When Mn_{I}[0] in trigonal Mn₂GeI₆ in #162 (supercell size: 27 atoms) is calculated with DD-RSH-CAM (remark: not the ground state), the net spin moment of the cell is 32 μB and the largest spin moment on one atom is 4.664 μB.

When Cd_{In} (site 1 of 2) in monoclinic InGaN₂ in #9 (sublattice concentration 1/12) is calculated with N12 (remark: doubtful: the moment doesn't fit the electron count, so bands are partly filled on this k-mesh), the net spin moment of the cell is 0.515 μB and the largest spin moment on one atom is 0.096 μB.

We ran r²SCAN on Er substituting for Y (14-fold site) in Y8Ni in P-62m (6.25% Er) (remark: doubtful) and found that its net spin moment of the cell is 3.537 μB.

When S_{N} in orthorhombic C₃N in #65 (doped with 25% sulfur) is calculated with r2SCAN+D3(BJ), the net spin moment of the cell is 0.979 μB and the largest spin moment on one atom is 0.388 μB.